Within HSE06, monoclinic Ga₂Sc₃N₅ in C2/m (at the lattice parameters of Sc₃In₂N₅) is found to have a calculated minimum vertical band gap of 2.602 eV.
Within SOGGA, monoclinic FeCrB₈ in P2/m is found to have a density of states within about 0.4 eV of the Fermi energy of 0.267 states/eV per atom and an energy of mixing ΔE_mix (reference states: FeB₄ and CrB₄, both in space group Pnnm) of -3.264 meV per atom.